Simulation summary

pristine TiN(100), reaction MoCl5 → MoCl4* + Cl* at a full inhibitor layer of phenylphosphonic acid (bound by PhPO3H2 → PC6H6O3* + ½ H2; 4.5 per nm²), less one molecule per cell,, 1.78 nm² periodic slab, gas held at 10 Pa by transition-state theory on rev-vdW-DF2//r2SCAN+rVV10 (remark: not checked against measurements; a product has no bond to the surface, and might desorb; each molecule is taken to wait as the bound ion; from a constrained structure, not a true saddle; the adsorbed precursor is ionized, so this holds only at about one per cell; the product can fall back, so it assumes a further step that takes 1 s; the top may be a constrained point on the way into the layer; with estimated vibrations) => log₁₀ of the net reaction rate per surface site (s⁻¹) at 250 °C, side reactions ignored -0.2, log₁₀ of the net reaction rate per surface site (s⁻¹) at 400 °C, side reactions ignored -2.1, log₁₀ of the net reaction rate per surface site (s⁻¹) at 550 °C, side reactions ignored -4.4
a-HfO2 with 6.7 F/nm², reaction Ru(tmm)(CO)3 → Ru(tmm)(CO)2* + CO (Ru(tmm)(CO)3 = tricarbonyl(trimethylenemethane)ruthenium) at a full inhibitor layer of butanethiol (bound by BuSH + F* → C4H9S* + HF; 4.2 per nm²), less one molecule per cell,, 1.19 nm² periodic slab, gas held at 10 Pa by transition-state theory on r2SCAN+rVV10 (remark: not checked against measurements; one patch of a glass that a learned potential made; the slab has a lower form; with estimated vibrations) => log₁₀ of the net reaction rate per surface site (s⁻¹) at 150 °C, side reactions ignored -15.4, log₁₀ of the net reaction rate per surface site (s⁻¹) at 250 °C, side reactions ignored -12.6, log₁₀ of the net reaction rate per surface site (s⁻¹) at 350 °C, side reactions ignored -10.7
pristine Ru(0001), reaction Ru(tmm)(CO)3 → C7H5O3Ru* + H* (by C-H scission; Ru(tmm)(CO)3 = tricarbonyl(trimethylenemethane)ruthenium) at a full inhibitor layer of diethyl sulfide (bound by Et2S → C2H5S* + C2H5*; 2.5 per nm²), 1.57 nm² periodic slab, gas held at 10 Pa by transition-state theory on r2SCAN+rVV10 (remark: not checked against measurements; from a constrained structure, not a true saddle; the inhibitors move aside, over an unknown barrier; the top may be a constrained point on the way into the layer; with estimated vibrations) => log₁₀ of the net reaction rate per surface site (s⁻¹) at 150 °C, side reactions ignored -5.5, log₁₀ of the net reaction rate per surface site (s⁻¹) at 250 °C, side reactions ignored -4.6, log₁₀ of the net reaction rate per surface site (s⁻¹) at 350 °C, side reactions ignored -4.0
bare W(110), reaction MoOF4 → MoOF3* + F* at a full inhibitor layer of butanethiol (bound by BuSH → C4H9S* + ½ H2; 6.1 per nm²), 1.48 nm² cell, gas at 10 Pa by transition-state theory on optB88-vdW//r2SCAN+rVV10 (remark: not checked against measurements; from a constrained structure, not a true saddle; the adsorbed precursor is ionized, so this holds only at about one per cell; the top may be a constrained point on the way into the layer; with estimated vibrations) => log₁₀ of the net reaction rate per surface site (s⁻¹) at 250 °C, side reactions ignored -8.3, log₁₀ of the net reaction rate per surface site (s⁻¹) at 400 °C, side reactions ignored -6.4, log₁₀ of the net reaction rate per surface site (s⁻¹) at 550 °C, side reactions ignored -5.2
pristine Cu(111), reaction [C7H8N]* + HfCl4 → Cl* + [C7H8N]HfCl3 at a full inhibitor layer of p-toluidine (bound by toluidine → C7H8N* + ½ H2; 4.0 per nm²), less one molecule per cell,, 1.48 nm² periodic slab, gas held at 10 Pa by transition-state theory on optB88-vdW//r2SCAN+rVV10 (remark: not checked against measurements; from a constrained structure, not a true saddle; the products lie above the transition state; the top may be a constrained point on the way into the layer; with estimated vibrations) => log₁₀ of the net reaction rate per surface site (s⁻¹) at 150 °C, side reactions ignored -5.7, log₁₀ of the net reaction rate per surface site (s⁻¹) at 250 °C, side reactions ignored -1.3, log₁₀ of the net reaction rate per surface site (s⁻¹) at 350 °C, side reactions ignored -0.6
amorphous SiO2 with 4.1 OH per nm², reaction [C10H22Si]H* + RuO4 → [C10H22Si]ORuO2(OH)* at a full inhibitor layer of (dimethylamino)dimethyl(octyl)silane (bound by SiMe2(nOct)(NMe2) + H* → SiC10H23* + C2H7N; 2.8 per nm²), 1.45 nm² cell, gas at 10 Pa by transition-state theory on optB88-vdW//r2SCAN+rVV10 (remark: not checked against measurements; one patch of a glass that a learned potential made; the reference layer relaxed to a lower form; the slab has a lower form; with estimated vibrations) => log₁₀ of the net reaction rate per surface site (s⁻¹) at 150 °C, side reactions ignored -3.5, log₁₀ of the net reaction rate per surface site (s⁻¹) at 250 °C, side reactions ignored -2.8, log₁₀ of the net reaction rate per surface site (s⁻¹) at 350 °C, side reactions ignored -3.9